Calculated properties

tetragonal AgCu$_8$ in No. 139, In substitutional on Ag, substituted fraction x = 1/5; r2SCAN; near-Fermi-level density of states (DOS, window half-width ≈ 0.4 eV) 0.284 states/eV per atom
cinnabar-type HgSe, Re substitutional on Hg, substituted fraction x = 1/12; TASK; net magnetic moment of the simulation cell (spin only) 1 Bohr magnetons; maximum site-projected spin moment 1.171 Bohr magnetons
tetragonal CaCo$_4$P$_2$ in No. 136, neutral Co vacancy, supercell of 28 atoms; r2SCAN (remark: doubtful: the cells may be in different spin or electronic states, so their differences needn't come from the stated change); near-Fermi-level density of states (DOS, window half-width ≈ 0.4 eV) 0.701 states/eV per atom; net magnetic moment of the simulation cell (spin only) 11.69 Bohr magnetons
orthorhombic MoSeTe in No. 44, two-dimensional crystal, 2-layer; HSE06; E$_{vac}$ − E$_{VBM}$ 5.3 eV
K2BF6 in Cm, (010) surface, 10.4 Å film; HSE06; E$_{vac}$ − E$_{VBM}$ 7.2 eV
rhombohedral MgCr$_3$VS$_8$ in No. 160, Pb substitutional on Cr, substituted fraction x = 1/6; TM (remark: doubtful: the moment doesn't fit the electron count, so bands are partly filled on this k-mesh); net magnetic moment of the simulation cell (spin only) 15.78 Bohr magnetons; maximum site-projected spin moment 2.847 Bohr magnetons
hexagonal Sr$_3$Ca$_2$Sb$_3$ in No. 193, neutral Sr antisite on the Ca site, supercell of 32 atoms; HSE06; near-Fermi-level density of states (DOS, window half-width ≈ 0.4 eV) 0.239 states/eV per atom
β-tridymite SiO$_2$; HSE06; theoretical band gap 7.2 eV [lab value: SiO2 (phase not stated): band gap 9.0 eV (300 K)]